Computed values

crystal & space group & functional & remark & result \\
\hline
GaFeTa$_{4}$ & #124 & r²SCAN & metallic, and in good metals electrons carry most of the heat & bulk-to-shear modulus ratio 1.72; compressional wave velocity 4.99 km s⁻¹; transverse speed of sound 2.86 km s⁻¹; average sound velocity 3.17 km s⁻¹; Debye temp. 372 K; minimum phonon thermal conductivity 0.92 W/m-K \\
Er3Ir3Ga8 & Immm & r²SCAN & - & reflectance at a wavelength of 450 nm 48 %; reflectance at a wavelength of 550 nm 51 %; reflectance at a wavelength of 633 nm 49 %; reflectance at a wavelength of 650 nm 49 % \\
Ta$_{3}$Zr$_{2}$Ge$_{4}$ & #14 & r²SCAN & metallic, and in good metals electrons carry most of the heat & bulk-to-shear modulus ratio 1.73; compressional wave velocity 5.35 km s⁻¹; transverse speed of sound 3.06 km s⁻¹; average sound velocity 3.40 km s⁻¹; Debye temp. 390 K; minimum phonon thermal conductivity 0.95 W/m-K \\
Cs2RbScF6 & I4/m & r²SCAN & - & number of 5p electrons per cesium atom in filled states 5.9; VBM-referenced center of mass of the occupied Cs 5p partial DOS -4.55 eV; number of 4p electrons per rubidium atom in filled states 6.0; VBM-referenced center of mass of the occupied Rb 4p partial DOS -6.60 eV; number of 3d electrons per scandium atom in filled states 1.0; VBM-referenced center of mass of the occupied Sc 3d partial DOS -1.36 eV \\
Ta$_{2}$Y$_{3}$N$_{6}$ & #139 & r²SCAN & - & number of 4d electrons per yttrium atom in filled states 1.4; occupied Y 4d band center relative to the Fermi level -4.54 eV; number of 5d electrons per tantalum atom in filled states 2.8; occupied Ta 5d band center relative to the Fermi level -5.56 eV; number of 2p electrons per nitrogen atom in filled states 4.1; occupied N 2p band center relative to the Fermi level -4.64 eV \\
Ir$_{3}$Ru$_{3}$V$_{2}$ & #187 & r²SCAN & - & electronic DOS at the Fermi energy 1.02 per eV per atom \\
C$_{4}$H$_{12}$N$_{14}$O$_{2}$ & #14 & r²SCAN+rVV10 & - & hole effective mass along a 10 mₑ \\
LiNdGeO4 & Pbcn & r²SCAN & - & average atomic basin volume of lithium from Bader analysis 3.0 Å³; average atomic basin volume of neodymium from Bader analysis 16.0 Å³; average atomic basin volume of germanium from Bader analysis 7.3 Å³; average atomic basin volume of oxygen from Bader analysis 14.0 Å³ \\